First-principles data

| formula | space group | method | result |
|---|---|---|---|
| TlFeSe2 | P3m1 | r²SCAN | μ₀M (noncollinearity allowed) 0.00 T; net magnetization per magnetic atom after relaxation of the spin directions 0.00 μ_B |
| I4 Mn3 Te1 | R3m | r²SCAN+U+rVV10 | μ₀M (noncollinearity allowed) 0.00 T; net magnetization per magnetic atom after relaxation of the spin directions 0.00 μ_B |
| Cr1 Fe3 O6 | Cm | r²SCAN+U | μ₀M (noncollinearity allowed) 0.16 T; energy of the FM state above the lowest magnetic order (collinear or noncollinear) 199 meV per magnetic atom |